Simulation summary

Q: What does CCSD(T)//ωB97X-D3(BJ) give for the gas-phase dissociative ionization e⁻ + BF3(NCMe) → BF2(NCMe)⁺ + F + 2 e⁻ (NCMe: acetonitrile) (remark: not checked against measurements)?
A: The thermochemical threshold energy at 0 K is 12.39 eV.

Q: What does PBE0-D3(BJ)//ωB97X-D3(BJ) give for the dipolar dissociation (DD) channel e⁻ + TeI3 → I⁻ + [TeI2]⁺ + e⁻ (gas phase) (remark: not checked against measurements)?
A: The thermochemical threshold energy at 0 K is 5.93 eV.

Q: What does CCSD(T)//ωB97X-D3(BJ) give for the gas-phase DEA reaction OsOCl3 + e⁻ → OsOCl2⁻ + Cl (remark: not checked against measurements; some of this molecule's thresholds have a large triples correction)?
A: The thermochemical threshold energy at 0 K is 0.05 eV.

Q: What does PBE0-D3(BJ)//ωB97X-D3(BJ) give for the gas-phase dissociative ionization e⁻ + ScH2(OH) → ScH(OH)⁺ + H + 2 e⁻ (remark: not checked against measurements)?
A: The thermochemical threshold energy at 0 K is 9.21 eV.